Calculations on a freestanding nanowire (growth direction [001], diameter 1.72 nm) of CuAl2 (No. 140) (78 atoms per repeat, as Al52Cu26, 300 K, current along the wire) with RPBE on rescaled r2SCAN geometries (remark: not checked against measurements) yield a σ/σ_bulk in the constant relaxation time approximation with τ = τ_bulk of 0.158.

Calculations on an unsupported (111) film with a thickness of 0.47 nm, made of Al3Sc (No. 221) (2 atomic layers, 300 K, current along [1-21]) with RPBE on rescaled r2SCAN geometries (remark: not checked against measurements) yield a σ/σ_bulk in the constant relaxation time approximation with τ = τ_bulk of 0.662.